First-principles data

C$_{i}$ in GaP was studied in DFT (r2SCAN), where its Bader charge on C for defect charge state q = +1 equals -1.84 e, its Bader charge on C for defect charge state q = -1 equals -1.56 e and its Bader charge on C for defect charge state q = -2 equals -1.72 e. C$_{W}$ in 2H-WS$_{2}$ (P6$_{3}$/mmc) was studied in r2SCAN+rVV10 (remark: this charge state isn't settled), where its Bader charge on C for defect charge state q = -2 equals -0.44 e. Within DFT (r2SCAN), C$_{O}$ in rhombohedral BaTiO$_{3}$ (R3m) is found to have a Bader charge on C for defect charge state q = +6 of 2.24 e, a Bader charge on C for defect charge state q = +4 of 1.18 e, a Bader charge on C for defect charge state q = 0 of -1.07 e and a Bader charge on C for defect charge state q = -2 of -1.53 e. C on Ge's site in GeSi3 (P-4m2) (an ordered alloy) was studied in DFT (r2SCAN) (remark: may be far off, from a poor partition), where its Bader charge on C for defect charge state q = 0 equals -2.50 e.